Simulation summary

When a carbon interstitial defect (Cᵢ) in Ti₂N (space group P4₂/mnm, tetragonal) (other low-energy position, C in place of a host N pushed off-site, C neighbors Ti ×6 and N ×1, C offset 0.13 Å from the nearest regular N lattice site) is calculated with r²SCAN (remark: rough, from a coarse k-mesh), the relaxation volume ΔV_rel is 4.3 Å3.
When gaseous BCl3(NMe3)⁻ (doublet, in loosely held pieces, anion of: trichloro(trimethylamine)boron) is calculated with ωB97X-D3(BJ) (remark: the ion is at best metastable), the zero-point energy correction is 3.478 eV.
We ran r2SCAN-D4//PBE0-D3(BJ) on the gas-phase reaction ZrMe(OMe)3 → ZrMe(OMe)2 + OMe (remark: not checked against measurements) and found that its DH_298 (bond dissociation enthalpy) is 467.7 kJ mol⁻¹.
When the gas-phase reaction Al(iPr-amd)Cl2 → AlHCl2 + CH3CH(CH3)NC(CH3)NC(CH3)CH3 (iPr-amd: N,N'-diisopropylacetamidinate) is calculated with ωB97M-V//PBE0-D3(BJ) in PySCF (remark: not checked against measurements), the reaction enthalpy at 298 K is 313.5 kJ mol⁻¹.
We ran r2SCAN on r2SCAN+rVV10 geometries on the reaction Si-C + NH3 → Si-NH2 + H-C of one molecule with one Si-C bond in amorphous silicon oxycarbide with 9% C and no H (modelled as Si42C10O64) (at one 1.97 Å bond picked as typical, with the attacked Si bonded to 3 O and 1 C, and the leaving C to 4 Si at angles of 100°, 110° and 111° to the bond) (remark: barely checked against measurements; the glass is a bond-switching model; other bonds change too; probably about 0.2 eV too low, to judge by coupled cluster on molecules; includes the molecule's move from another atom, where it may react more easily) and found that its reaction barrier measured from the molecule's most stable state beside the bond is 1.91 eV.
We ran r²SCAN on a hydrogen–hydrogen defect pair (Hᵢ–Hᵢ) in cubic BAs (space group F4̄3m, cubic) (charge 0, C3v symmetry, local vibrational mode: the 3rd highest of 6, a bend or wag of H across its bond to B, 2-fold degenerate) (remark: the cell may be too small) and found that its isotope shift of the harmonic frequency on replacing both H atoms of the defect with D is -321.7 cm⁻¹ and its ratio of harmonic wavenumbers before and after replacing both H atoms in the defect with deuterium is 1.393.
When H interstitial in amorphous Ga-Zn-O (Ga:Zn = 5:1) is calculated with HSE06 (relaxed in HSE06) (remark: a learned potential made the glass; not checked against measurements; the RPA puts such levels lower in energy; some of its traps are shallow in r2SCAN, and may ionise in a larger cell), the spread (1σ) of the +1/-1 defect transition level over sites is 0.17 eV and the σ[ε(+1/-1)] over sites, any downhill hops included for each charge state is 0.17 eV.
When SiI adsorbed on Si-terminated ZrSi2(021) (axes c < a < b) is calculated with rev-vdW-DF2 (remark: some starts fell apart, so it may be short-lived), the shortest adsorbate-surface Si-Si bond length is 2.42 Å, the shortest Si-Zr distance (adsorbate Si, surface Zr) is 2.94 Å and the internal Si-I bond length of the adsorbate is 2.50 Å.
We ran transition-state theory on RPBE//r2SCAN+rVV10 on the etch step (*Si)SiCl3 + HCl(g) → *SiH + SiCl4(g) (HCl breaking the last Si-Si back bond; once the site has reacted with 2 HCl) on Si(100)-(2×1) surface with every surface dimer terminated by one Cl per atom (in-plane supercell area: 1.18 nm2) (remark: r2SCAN+rVV10 missed its lab check on barriers; a higher saddle may lie on the way; a lower path may exist; includes the strain of a crowded layer; other bonds change too) and found that its log10 of the reaction rate per free site (s⁻¹) from the gas at 1 Torr and 25 °C is -34.6, its log10 of the reaction rate per free site (s⁻¹) from the gas at 1 Torr and 250 °C is -18.5 and its log10 of the reaction rate per free site (s⁻¹) from the gas at 1 Torr and 600 °C is -9.8.
We ran HSE06 (partly with r2SCAN force constants) + T-matrix and Boltzmann transport on titanium incorporated on the gallium sublattice (TiGa) in zinc-blende GaP (defect charge +1, concentration 1e20 cm⁻³, carrier-phonon scattering not included) (remark: the same calculation in r2SCAN missed its lab check on dopants that give free carriers; the defect's scattering is probably a little low; from a small supercell, whose images affect the defect strongly) and found that its κ_lat at 300 K with boundary scattering (L = 20 nm) is 6.98 W/(m·K), its κ_lat at 300 K with boundary scattering (L = 100 nm) is 15.8 W/(m·K) and its κ_lat at 300 K with boundary scattering (L = 1000 nm) is 31.4 W/(m·K).
We ran rev-vdW-DF2 on a Cp adlayer on Al-terminated Al₃Ta(110) (periodic surface cell of 1.86 square nanometres) and found that its work function at a coverage of 5.4 per nm² is 4.38 eV.
We ran r2SCAN-D4//ωB97X-D3(BJ) on the gas-phase dissociative electron attachment e⁻ + TiCl2(NMe2) → TiCl2 + NMe2⁻ (remark: not checked against measurements) and found that its thermodynamic threshold (T = 0 K) is 3.10 eV.
We ran rev-vdW-DF2//r2SCAN+rVV10 on the reaction O-H* + Ru(tmm)(CO)3 → O-Ru(CO)3(tmm·H)* (Ru(tmm)(CO)3 = tricarbonyl(trimethylenemethane)ruthenium) at a full inhibitor layer of butyltrihydroxysilane (bound by Si(nBu)(OH)3 + H* → SiC4H11O2* + H2O; 2.8 per nm²) on amorphous SiO₂ surface bearing 4.1 OH groups per nm² (1.45 nm² periodic slab model) (remark: not checked against measurements; from a constrained structure, not a true saddle; one patch of a glass that a learned potential made; the slab has a lower form; the true top may be higher) and found that its transition-state level, with the zero of energy at the separated reactants is 0.23 eV, its activation energy from the adsorbed state is 0.81 eV and its ΔE‡ shift of the TS level by the inhibitor (inhibited − uninhibited, best site on each) is -0.01 eV.
We ran harmonic transition-state theory on optB88-vdW//rev-vdW-DF2 on the reaction AlH2(Me-amd)* → AlH(Me-amd)* + H* on Al/Co-terminated CoAl(110) (Me-amd: N,N'-dimethylacetamidinate) (remark: the same calculation in rev-vdW-DF2 missed its lab check on barriers) and found that its log10 of the reverse rate constant in s⁻¹ at 300 °C, per site at unit coverages is 12.0 and its log10 of the reactive sticking coefficient at 300 °C is 0.0.
We ran r2SCAN+rVV10 on the reaction [C2H3O2]* + HfCp(NMe2)3 → NMe2* + [C2H3O2]Hf(C5H5)(NMe2)2* (HfCp(NMe2)3 = (cyclopentadienyl)tris(dimethylamido)hafnium) at a full inhibitor layer of acetic acid (bound by AcOH → C2H3O2* + ½ H2; 7.6 per nm²), less one molecule per cell, on bare Ru(0001) (1.57 nm² cell) (remark: not checked against measurements; from a constrained structure, not a true saddle) and found that its transition-state level, with the zero of energy at the separated reactants is 3.15 eV and its activation energy from the adsorbed state is 3.81 eV.
When gaseous Mg(O2CH) (name: (formato)magnesium) is calculated with PBE0-D3(BJ)//ωB97X-D3(BJ) (remark: not checked against measurements), the vertical ionization potential is 7.21 eV, the AIE is 7.08 eV, the electron affinity at the fixed neutral geometry is 0.82 eV, the adiabatic electron affinity E_ea is 0.99 eV and the vertical photodetachment energy of the anion is 1.16 eV.
When the reaction Zr* + F* + CH4(g) → Zr(CH3)* + HF(g) at a top Zr atom (originally bonded to already come out onto the surface, 6.4 Å from its site, and has 6 F) on F-covered monoclinic ZrO₂(1̄11), 18.0 F atoms/nm² (reconstructed surface, 1.33 nm² cell) is calculated with RPBE//r2SCAN+rVV10 (remark: not checked against measurements; includes a rearrangement of the surface; the surface has many rebuilt forms, and lower ones may exist; the surface is metastable, as it has a lower form), the ligand uptake energy (negative = exothermic) is 4.38 eV.
When the 180° wall between polar domains on the (101̄0) plane of wurtzite ZnO (zigzag IDB*, -2% biaxial strain in the c-plane) is calculated with r2SCAN+rVV10 (remark: this method missed its lab check), the dilatation normal to the domain wall is 7 pm.
We ran ωB97M-V/SMD//B3LYP-D4 with no outer waters on the aqueous conversion of [Ge(HO2)(OH)3(H2O)] (trigonal bipyramidal, singlet, ligand bound by 1 O, protonated at O) to [Ge(HO2)(OH)3] (tetrahedral, singlet, ligand bound by 1 O, protonated at O) (balanced by liquid water; ligand, in any protonation state: peroxide) (remark: not checked against measurements) and found that its standard-state Gibbs free energy change (25 °C) is -17.3 kJ mol⁻¹.
We ran r²SCAN on a Zn atom (with a share of the trapped electrons; neighbours O at 1.94 and 2.07 Å; nearest metal Ga at 2.51 Å; 1.57 Å from the defect) at an O vacancy (charge 0; the missing O was bonded to 1 In, 1 Ga and 1 Zn; nearest metals Zn at 1.6 Å, Ga at 1.8 Å, In at 2.5 Å, Zn at 2.6 Å and In at 3.1 Å) in InGaZnO₄ (amorphous, low density, 5.24 g/cm³) (remark: a learned potential made the glass) and found that its change in atomic-sphere s occupancy Δn_s (same atom, with the defect minus without) is 0.10.
We ran RPBE on rescaled rev-vdW-DF2 geometries on substitutional C at the Ni site 0.1 Å below the Ni/Si-terminated NiSi(010) surface (carbon atom shifts off its nominal site on relaxing, crystal axes b < a < c) (remark: the same calculation in rev-vdW-DF2 missed its lab check on pure metals; a host atom moved far off its site) and found that its substitution energy with C referenced to gas-phase CH₄ minus 2 H₂ and Ni to ferromagnetic bulk Ni is 2.96 eV and its solute segregation energy (zero at the corresponding site 5.0 Å deep, negative where this site is more stable) is -1.82 eV.
We ran ωB97M-V//PBE0-D3(BJ) on the gas-phase reaction CH2C(OH)CHCO → CH2CCCO + H2O (remark: this method missed its lab check on main-group barriers) and found that its ΔH‡_298 (single step) is 266.9 kJ mol⁻¹.
We ran r2SCAN+rVV10 on the reaction Ga* + SnCl4(g) → [1 Sn in Ga's place, with 1 Cl adsorbed]* + GaCl3(g) at a top Ga atom (originally bonded to 3 O) on pristine β-Ga₂O₃(010) (in-plane supercell area: 1.37 nm2) (remark: not checked against measurements; the surface is metastable, as it has a lower form) and found that its ΔE of the conversion reaction is -0.65 eV.
We ran r²SCAN on an iron interstitial defect (Feᵢ) in bixbyite In₂O₃ (minimum-energy geometry along the jump path) (remark: a rival form or path lies close; not checked against measurements) and found that its ΔV_rel (q = +2, E_F = E_V) is 11.7 Å3 and its relaxation volume (charge state +2, electron reservoir at the CBM) is 22.5 Å3.